{"formula": "Ba-I", "xc": "PBE", "remark": "doubtful", "⟨vF⟩ [10⁵ m/s]": 3.445}
{"formula": "gadolinium gallium germanide (GdGaGe)", "sg": "P-6m2, No. 187", "xc": "PBE", "⟨vF⟩ [10⁵ m/s]": 3.659, "maximum local spin moment [μB]": 6.771}
{"formula": "titanium sulfide (TiS)", "sg": "P-6m2, No. 187", "xc": "PW91", "⟨vF⟩ [10⁵ m/s]": 2.167}
{"formula": "PdTeSe", "sg": "P3m1, No. 156", "case": "+1.5% biaxial strain in the (0001) plane", "xc": "PBE+D2", "remark": "doubtful", "⟨vF⟩ [10⁵ m/s]": 5.747}
{"formula": "Co2RuSi", "sg": "Fm-3m", "xc": "LDA", "remark": "doubtful", "⟨vF⟩ [10⁵ m/s]": 1.705, "spin polarization near EF [%]": -57.26}
{"formula": "palladium selenide (PdSe)", "sg": "P63/mmc, No. 194", "case": "+2% uniaxial strain along [0001]", "xc": "r2SCAN", "⟨vF⟩ [10⁵ m/s]": 4.343, "E_strained − E_unstrained [meV/atom]": 1.937, "longitudinal stress in uniaxial tension (+) or compression (−) [GPa]": 1.698}
{"formula": "lanthanum zirconium bromide (LaZrBr2)", "sg": "R3m, No. 160", "case": "+1% biaxial strain in the (0001) plane", "xc": "SCAN", "⟨vF⟩ [10⁵ m/s]": 0.997}
{"formula": "Hg2SSe", "sg": "R-3m, No. 166", "xc": "PBE", "⟨vF⟩ [10⁵ m/s]": 5.661, "modulus of rigidity (Hill average) [GPa]": 17.88, "aggregate Young's modulus Y (VRH) [GPa]": 48.80, "stiffness matrix element C11 [GPa]": 85.18, "stiffness matrix element C12 [GPa]": 48.48, "stiffness matrix element C13 [GPa]": 46.74}
{"formula": "intermetallic TiVMnFe", "sg": "P4mm, No. 99", "xc": "PBEsol", "⟨vF⟩ [10⁵ m/s]": 3.490}
{"formula": "NiAs-type MoN", "sg": "P63/mmc", "xc": "optB86b-vdW", "⟨vF⟩ [10⁵ m/s]": 7.018}
{"formula": "titanium molybdenum nitride (TiMoN2)", "sg": "P-3m1, No. 164", "case": "+0.5% biaxial strain in the (0001) plane", "xc": "r2SCAN", "⟨vF⟩ [10⁵ m/s]": 3.474, "E_strained − E_unstrained [meV/atom]": 0.820, "average in-plane stress (σxx + σyy)/2 (tensile > 0) [GPa]": 3.130}
{"formula": "AuCu3-type YSn3", "sg": "Pm-3m", "xc": "PBEsol", "⟨vF⟩ [10⁵ m/s]": 7.185}
{"formula": "MnSnNSb", "sg": "P3m1, No. 156", "xc": "r2SCAN", "⟨vF⟩ [10⁵ m/s]": 4.405, "maximum local spin moment [μB]": 3.464}
{"formula": "lanthanum cadmium silicide (La2CdSi)", "sg": "Amm2, No. 38", "xc": "RPBE", "⟨vF⟩ [10⁵ m/s]": 1.969}
{"formula": "intermetallic NiAg3", "sg": "P4/mmm, No. 123", "case": "-1% uniaxial strain along [110]", "xc": "PBEsol", "⟨vF⟩ [10⁵ m/s]": 5.392, "E_strained − E_unstrained [meV/atom]": 0.321, "longitudinal stress in uniaxial tension (+) or compression (−) [GPa]": -0.700}
{"formula": "CsCl-type MgRh", "sg": "Pm-3m, No. 221", "xc": "AM05", "⟨vF⟩ [10⁵ m/s]": 5.854}